DFT results

| Formula | Symmetry | System | Method | Remark | Result |
|---|---|---|---|---|---|
| β-Si3N4(0001) with OH at 6.0 × 10¹⁴ cm⁻² and NH at 6.0 × 10¹⁴ cm⁻² | - | reaction O-H* + AlMe3 → O-AlMe2* + CH4 (first ligand exchange), cell area 1.50 nm² | HSE06-D3(BJ)//r2SCAN+rVV10 | not checked against measurements | E_ads before reaction (negative = bound) -1.19 eV; energy of the separated products relative to the separated reactants -2.00 eV; reaction energy from separated reactants to separated products at the most favorable site found -2.19 eV; relative energy of the adsorbed product state before desorption (separated reactants = 0) -2.27 eV; ΔE for desorption of the volatile product 0.27 eV |
| o-HfO2 | Pca21 | V_O-C_O pair, charge +3, spin 1/2, on the O site with 3 Hf at a mean 2.10 Å and the O site with 4 Hf at a mean 2.18 Å, about C1 symmetry, nucleus: Hf with 6 O at 2.02 to 2.18 Å, 2.99 Å from the atom with the most spin | HSE | the electron may be partly the host's own; the isotropic part lacks core polarization | ¹⁷⁷Hf principal hyperfine coupling constant (smallest in magnitude) 9.09 MHz; ¹⁷⁷Hf HFC principal value Aii (second largest in magnitude) 9.39 MHz; principal component of A(¹⁷⁷Hf) with the largest absolute value 17.0 MHz |